When interstitial H in amorphous In-W-Zn-O with an In:W:Zn atomic ratio of 3:1:2 (155-atom model no. 4) is calculated with HISS + transition-state theory with r2SCAN prefactors (remark: a learned potential made the glass; the activation energy is too high, to judge by measurements on In-Ga-Zn oxides), the log₁₀(D / cm² s⁻¹) at 100 °C for EF = E_CBM, including trapping at q = -1 is -23.6, the log₁₀(D / cm² s⁻¹) at 200 °C for EF = E_CBM, including trapping at q = -1 is -19.1, the log₁₀(D / cm² s⁻¹) at 300 °C for EF = E_CBM, including trapping at q = -1 is -16.2 and the log₁₀(D / cm² s⁻¹) at 400 °C for EF = E_CBM, including trapping at q = -1 is -14.1.